Simulation summary

Crystal	Space group	Method	Result
C10H12O2S4W	#2	r2SCAN+rVV10 shifted to the HSE06 gap	α_direct at λ = 589 nm 19 per μm
sodium platinum oxide (Na3PtO4)	#13	r2SCAN shifted to the HSE06 gap	α_direct at λ = 589 nm 16 per μm
MnRbAsO	#26	r2SCAN shifted to the HSE06 gap	α_direct at λ = 589 nm 42 per μm
Fe7O20P4	#2	r2SCAN+U shifted to the HSE06 gap	α_direct at λ = 589 nm 2.2 per μm
lithium barium iridium oxide (LiBa3Ir2O9)	#194	r2SCAN shifted to the HSE06 gap	α_direct at λ = 589 nm 2.9 per μm
NaPSe4	#40	r2SCAN+rVV10 shifted to the HSE06 gap	α_direct at λ = 589 nm 31 per μm
CrMgSiO5	#15	r2SCAN+U shifted to the HSE06 gap	α_direct at λ = 589 nm 5.9 per μm
cesium chromium rhodium sulfide (Cs2CrRhS4)	#15	r2SCAN+rVV10 shifted to the HSE06 gap	α_direct at λ = 589 nm 17 per μm
MgGe4V8O16F8	#1	r2SCAN+U shifted to the HSE06 gap	α_direct at λ = 589 nm 17 per μm
ZrICl2	#63	r2SCAN+rVV10 shifted to the HSE06 gap	α_direct at λ = 589 nm 20 per μm
lithium strontium iridium oxide (Li3Sr2IrO6)	#2	r2SCAN shifted to the HSE06 gap	α_direct at λ = 589 nm 9.3 per μm
MnRb2SeS2	#12	r2SCAN+rVV10 shifted to the HSE06 gap	α_direct at λ = 589 nm 5.5 per μm; photovoltaic efficiency limit of a 0.5 μm film from direct optical transitions 28.4 %